First-principles data

Formula, System, Method, Remark, Potential energy gained by the system at time 1.3 fs [eV], Potential energy gained by the system at time 24 fs [eV], Potential energy gained by the system at time 44.4 fs [eV], Potential energy gained by the system at time 65 fs [eV], Potential energy gained by the system at time 86.5 fs [eV], Potential energy gained by the system at time 101.9 fs [eV]
clean (111)-oriented platinum surface, "one impact of a neutral 6.8 eV Xe atom, incident at 30° from the normal, on a line that passes 0.41 Å from Pt at the top and 0.81 Å from Pt 2.3 Å below the top, slab at 0 K, depths below the host's highest atom, negative above it", r²SCAN molecular dynamics, "one trajectory, not a mean", -0.06, -0.10, -0.09, 0.18, 1.85, 4.33